Computed values

TiNb5Ta2C6 (Amm2, #38) by r2SCAN => average distance between Nb and its 5 nearest neighbours 2.203 Å
CaTaNb2O8 (Cm, #8) by r2SCAN => average distance between Nb and its 5 nearest neighbours 1.987 Å, average distance between Ta and its 5 nearest neighbours 1.993 Å